DFT results

Ta migration by the vacancy mechanism in α-Ti (space group P63/mmc) (path: the lowest for long-range travel, on Ti's site, paired with a vacancy of Ti) was studied in DFT-PBEsol (remark: a rival form or path lies close; this method missed its lab check), where its lowest principal value of the saddle's elastic dipole less the ground state's orientation average (positive if it expands the crystal) equals -5.8 eV, its middle principal value of the saddle's elastic dipole less the ground state's orientation average (positive if it expands the crystal) equals -4.6 eV and its highest principal value of the saddle's elastic dipole less the ground state's orientation average (positive if it expands the crystal) equals 3.7 eV.

Silver interstitial migration in rutile SnO2 (space group P42/mnm, No. 136) (path: the lowest for long-range travel along one line, charge +2) was studied in DFT-PBEsol (remark: the supercell may bias an open shell's anisotropy; not checked against measurements), where its lowest principal value of the saddle's elastic dipole less the ground state's orientation average (positive if it expands the crystal) equals -1.8 eV, its middle principal value of the saddle's elastic dipole less the ground state's orientation average (positive if it expands the crystal) equals -0.6 eV and its highest principal value of the saddle's elastic dipole less the ground state's orientation average (positive if it expands the crystal) equals -0.6 eV.

Within DFT-HSE06, potassium interstitial migration in theta-Al2O3 (path: the lowest for long-range travel along one line, charge +1) (remark: not checked against measurements) is found to have a lowest principal value of the saddle's elastic dipole less the ground state's orientation average (positive if it expands the crystal) of -23.8 eV, a middle principal value of the saddle's elastic dipole less the ground state's orientation average (positive if it expands the crystal) of 8.0 eV and a highest principal value of the saddle's elastic dipole less the ground state's orientation average (positive if it expands the crystal) of 17.1 eV.

Within DFT-PBEsol, nitrogen interstitial migration in c-BAs (path: the lowest for long-range travel, charge +1) (remark: not checked against measurements) is found to have a lowest principal value of the saddle's elastic dipole less the ground state's orientation average (positive if it expands the crystal) of -8.3 eV, a middle principal value of the saddle's elastic dipole less the ground state's orientation average (positive if it expands the crystal) of -4.4 eV and a highest principal value of the saddle's elastic dipole less the ground state's orientation average (positive if it expands the crystal) of 8.5 eV.

Carbon interstitial migration in C-type Y2O3 (path: the lowest for long-range travel along one line, charge -2) was studied in DD-r2SCAN (remark: a rival form or path lies close; not checked against measurements), where its lowest principal value of the saddle's elastic dipole less the ground state's orientation average (positive if it expands the crystal) equals -10.9 eV, its middle principal value of the saddle's elastic dipole less the ground state's orientation average (positive if it expands the crystal) equals -2.2 eV and its highest principal value of the saddle's elastic dipole less the ground state's orientation average (positive if it expands the crystal) equals 8.1 eV.

Within DFT-HSE06, Ge migration by the interstitial mechanism in zinc-blende AlAs (space group F-43m) (path: the lowest for long-range travel, charge +2) (remark: not checked against measurements) is found to have a lowest principal value of the saddle's elastic dipole less the ground state's orientation average (positive if it expands the crystal) of -3.4 eV, a middle principal value of the saddle's elastic dipole less the ground state's orientation average (positive if it expands the crystal) of 7.1 eV and a highest principal value of the saddle's elastic dipole less the ground state's orientation average (positive if it expands the crystal) of 7.1 eV.